First-principles data

r2SCAN gives hexagonal ZrNb₃N₄ (P6̄m2) (spin-orbit: if heavy) a phonon-limited resistivity at room temperature along the most conductive direction (r2SCAN, with any spin-orbit correction) of 25.95 μΩ-cm, a resistivity anisotropy ρ_max/ρ_min (r2SCAN, with any spin-orbit correction) of 1.23, an electron-phonon resistivity at 77 K in the Ziman approximation of 1.72 μΩ-cm, a d ln ρ_e-ph/dT at room temperature (r2SCAN, SOC-corrected where applicable) of 0.464 % per K, a Drude relaxation time at room temperature (r2SCAN, with any spin-orbit correction) of 15.7 fs and a r2SCAN plasma energy including any spin-orbit correction of 3.35 eV.